Crystal	Space group	Case	Theory	Result
PtNiCu2Al6	P3m1	+1% biaxial strain in the (0001) plane, other dimensions held	AM05	N(E) within ~0.2 eV of E_F 0.197 states/eV per atom
Ta2Nb2VC5	R3m	+1.5% biaxial strain in the (0001) plane, other dimensions held	LAK	N(E) within ~0.2 eV of E_F 0.369 states/eV per atom
Sc3RhNi2Ge3	No. 38	[001]–[010] shear strain: +2.25%	GGA-PBEsol	N(E) within ~0.2 eV of E_F 0.499 states/eV per atom; strain energy 1.938 meV atom⁻¹; σ_shear 1.790 GPa
Mg6CuGa2	P-62m	-	WC	N(E) within ~0.2 eV of E_F 0.379 states/eV per atom